Computed values

Crystal & Symmetry & Case & Theory & Third-order force as a percentage of the second-order force for classical thermal displacements & Four-phonon scattering as a percentage of all scattering of heat-carrying phonons & Percentage contribution of tunneling to thermal conductivity \\
\hline
B₂Se₆Sr₃ & C2/c, No. 15 & at 600 kelvin & r²SCAN+rVV10 & 26 & 12 & 31 \\
Fe₂RbS₃ & Cmcm, No. 63 & at 300 kelvin & DFT-r2SCAN & 21 & 20 & 9 \\
PbSb2O6-type O₆Sb₂Sr & P3̄1m, No. 162 & at 300 kelvin & DFT-r2SCAN & 13 & 5 & 2 \\
ε-Ag₃Sn & Pmmn, No. 59 & at 300 kelvin & DFT-r2SCAN & 28 & 20 & 19 \\
CrO₃V & R3̄, No. 148 & at 600 kelvin & r²SCAN+U & 20 & 4 & 4 \\
SrIn2Se2S2 & Cccm & at 600 K & r²SCAN+rVV10 & 27 & 16 & 13 \\
delafossite CoO₂Pd & R3̄m, No. 166 & at 300 kelvin & r²SCAN+U & 12 & 8 & 0.00 \\
CaFe2O4-type O₄Sc₂Sr & - & at 300 kelvin & DFT-r2SCAN & 13 & 4 & 7 \\
MnO₆PtSb & C2/c, No. 15 & at 300 kelvin & r²SCAN+U & 14 & 3 & 3 \\
GeMgO₆Te & P3̄1c, No. 163 & at 300 kelvin & DFT-r2SCAN & 12 & 3 & 3 \\
α-CaO₈P₂Zn₂ & - & at 300 kelvin & DFT-r2SCAN & 14 & 18 & 17 \\
Ba3ThSe7 & Imm2 & at 600 K & r²SCAN+rVV10 & 30 & 13 & 21 \\
double perovskite Ca₂LuNbO₆ & - & at 300 kelvin & DFT-r2SCAN & 16 & 12 & 17 \\
B₆CrO₁₈ScSr₆ & R3̄, No. 148 & at 300 kelvin & r²SCAN+U & 14 & 6 & 14 \\
InIrO₆Sc & P3̄1c, No. 163 & at 300 kelvin & DFT-r2SCAN & 15 & 4 & 3 \\
Na₂O₇P₂Pd & C2/c, No. 15 & at 600 kelvin & DFT-r2SCAN & 19 & 28 & 43 \\
CsCuO & Cmcm, No. 63 & at 300 kelvin & r²SCAN+rVV10 & 24 & 18 & 7 \\
SrGe2O5 & Cmce & at 300 K & DFT-r2SCAN & 14 & 18 & 16 \\
Ni₃O₆Pd & R3, No. 146 & at 300 kelvin & r²SCAN+U & 13 & 3 & 1 \\
CdClO₃V & Pnma, No. 62 & at 300 kelvin & DFT-r2SCAN & 16 & 17 & 20 \\
Al₃B₄O₁₂Tm & R32, No. 155 & at 300 kelvin & DFT-r2SCAN & 11 & 7 & 7 \\
In₂Se₆Zn₃ & R3, No. 146 & at 300 kelvin & r²SCAN+rVV10 & 20 & 9 & 2 \\
RbRa2Ni2F9 & R3m & at 300 K & r²SCAN+U & 23 & 10 & 20 \\
AlMgS₄Y & Imma, No. 74 & at 600 kelvin & DFT-r2SCAN & 26 & 13 & 13 \\
PbCl2-type ThS2 & Pnma & at 600 K & DFT-r2SCAN & 21 & 19 & 18 \\
CuEr₃GeS₇ & P6₃, No. 173 & at 300 kelvin & DFT-r2SCAN & 17 & 8 & 10 \\
Ga₃Os & P4₂/mnm, No. 136 & at 300 kelvin & DFT-r2SCAN & 14 & 5 & 3 \\
O₈Sn₃Sr₂ & P6₃mc, No. 186 & at 300 kelvin & DFT-r2SCAN & 16 & 3 & 7 \\
NiAs-type AlP & P6₃/mmc, No. 194 & at 600 kelvin & DFT-r2SCAN & 26 & 15 & 13 \\
AsS₃Sc & Pnma, No. 62 & at 300 kelvin & r²SCAN+rVV10 & 18 & 7 & 4 \\
Co₂O₃Te & C2/c, No. 15 & at 600 kelvin & r²SCAN+U & 26 & 16 & 16 \\
xenotime YPO4 & I41/amd & at 300 K & DFT-r2SCAN & 13 & 5 & 2 \\